DFT results

formula  symmetry  case  theory  remark  result
InAlPAs  Pmm2  +2% biaxial strain in the (001) plane  HSE06  -  calculated minimum vertical band gap 1.819 eV
Ru2La  Fd-3m, cubic  constrained to the LaCo2 lattice  r²SCAN  without LO-TO splitting  ω_max(Γ) 320 cm^-1
Pb2SnO6  C2/m, monoclinic  -  HSE06  -  direction-averaged hole mass mh (harmonic mean) 2.464 mₑ; Voigt–Reuss–Hill shear modulus 40.37 GPa; modulus of elasticity (Hill average) 107.8 GPa; highest Γ-point phonon frequency of the simulation cell 717.3 cm^-1; ΔE_mix vs. C2/m PbO2 and C2/m SnO2 5.017 meV per atom; VRH Poisson's ratio 0.336
SnNiIn  P42/mmc, tetragonal  -  HSE06  -  lowest zone-center optical phonon frequency (negative if imaginary) 28.33 cm^-1
Ca2NaKF2Br4  Amm2, orthorhombic  -  LDA  -  atomic volume 25.5 Å^3/atom
VLiMgO4  Cmcm, orthorhombic  -  HSE06  -  lowest zone-center optical phonon frequency (negative if imaginary) 118.0 cm^-1
Cd2SSe  I41/amd, tetragonal  P = 2 GPa  HSE03  -  atomic volume 21.1 Å^3/atom
BiAl2SbO8  Cmmm, orthorhombic  -  r²SCAN  without LO-TO splitting  ω_max(Γ) 784 cm^-1